Within r2SCAN, Hf2Ru (I4/mmm) is found to have a formation energy of -0.53 eV per atom.

Within LDA, HfTa2S2Se4 (P3m1) (remark: doubtful: it includes the strain energy of another functional's geometry) is found to have a formation energy of -1.04 eV per atom.

Within HSE06, the Ca-Y-Li-Sn compound CaYLi2Sn2 (No. 164) is found to have a formation energy of -0.67 eV per atom.

In2B2As3P (No. 42) was studied in HSE06 (remark: doubtful: it includes the strain energy of another functional's geometry), where its formation energy equals 0.09 eV per atom.

Within PBEsol, Li4LuSc3Te8 (C2/m) is found to have a formation energy of -1.19 eV per atom.

Within optB88-vdW, the Pt-Ga compound Pt2Ga (No. 194) (remark: doubtful: it includes the strain energy of another functional's geometry) is found to have a formation energy of -0.42 eV per atom.

Within vdW-DF-cx, CaPd3Ge (Imma) (remark: doubtful: it includes the strain energy of another functional's geometry) is found to have a formation energy of -0.57 eV per atom.

Within LDA, the Pt-Co-Al compound Pt2CoAl3 (No. 123) (remark: doubtful: it includes the strain energy of another functional's geometry) is found to have a formation energy of -0.83 eV per atom.